First-principles data

Q: What does r²SCAN give for ordered Hf0.25Zr0.75N (space group P-3m1)?
A: The density is 8.80 g/cm³, the energy above competing phases is 0 meV/atom, the cohesive energy is 7.28 eV/atom and the states at Fermi level is 0.08 per eV per atom.